Computed values

gas-phase reaction ZnH(NEt2) → ZnH(NHEt) + C2H4 by transition-state theory on ωB97M(2)//PBE0-D3(BJ) (remark: not checked against measurements) → log10 of the HPL rate constant k∞ in s⁻¹ at 200 °C -16.8, log10 of the HPL rate constant k∞ in s⁻¹ at 300 °C -11.5, log10 of the HPL rate constant k∞ in s⁻¹ at 400 °C -7.7
gas-phase reaction TeH(CF3) → Te + CHF3 by transition-state theory on PBE0-D3(BJ) (remark: not checked against measurements; the products need a change of spin) → log10 of the HPL rate constant k∞ in s⁻¹ at 200 °C -9.3, log10 of the HPL rate constant k∞ in s⁻¹ at 300 °C -5.4, log10 of the HPL rate constant k∞ in s⁻¹ at 400 °C -2.7
gas-phase reaction Sb(OtBu)3 → Sb(OH)(OtBu)2 + Me2C=CH2 by transition-state theory on PBE0-D3(BJ) (remark: not checked against measurements) → log10 of the HPL rate constant k∞ in s⁻¹ at 200 °C -10.3, log10 of the HPL rate constant k∞ in s⁻¹ at 300 °C -6.1, log10 of the HPL rate constant k∞ in s⁻¹ at 400 °C -3.0
gas-phase reaction SbH2(SH) → SbH + H2S by transition-state theory on PBE0-D3(BJ) (remark: not checked against measurements; the products need a change of spin) → log10 of the HPL rate constant k∞ in s⁻¹ at 200 °C -4.9, log10 of the HPL rate constant k∞ in s⁻¹ at 300 °C -1.6, log10 of the HPL rate constant k∞ in s⁻¹ at 400 °C 0.6
gas-phase reaction Si(OH)(OtBu)3 → Si(OH)2(OtBu)2 + Me2C=CH2 by transition-state theory on ωB97M-V//PBE0-D3(BJ) (remark: not checked against measurements) → log10 of the HPL rate constant k∞ in s⁻¹ at 200 °C -11.9, log10 of the HPL rate constant k∞ in s⁻¹ at 300 °C -7.3, log10 of the HPL rate constant k∞ in s⁻¹ at 400 °C -4.2
the gas-phase reaction BiH2(NEtMe) → BiH3 + MeN=CHMe by transition-state theory on ωB97M-V//PBE0-D3(BJ) (remark: not checked against measurements) → log10 of the HPL rate constant k∞ in s⁻¹ at 200 °C -14.3, log10 of the HPL rate constant k∞ in s⁻¹ at 300 °C -9.4, log10 of the HPL rate constant k∞ in s⁻¹ at 400 °C -6.0
the gas-phase reaction IrHF4 → IrF3 + HF by transition-state theory on ωB97M-V//PBE0-D3(BJ) (remark: not checked against measurements; spin-orbit coupling is treated only roughly; a ground state's spin is unsure) → log10 of the HPL rate constant k∞ in s⁻¹ at 200 °C 6.3, log10 of the HPL rate constant k∞ in s⁻¹ at 300 °C 7.6, log10 of the HPL rate constant k∞ in s⁻¹ at 400 °C 8.5
gas-phase reaction Sn(NEt2)2 → SnH(NEt2) + EtN=CHMe by transition-state theory on PBE0-D3(BJ) (remark: not checked against measurements) → log10 of the HPL rate constant k∞ in s⁻¹ at 200 °C 0.0, log10 of the HPL rate constant k∞ in s⁻¹ at 300 °C 2.3, log10 of the HPL rate constant k∞ in s⁻¹ at 400 °C 4.0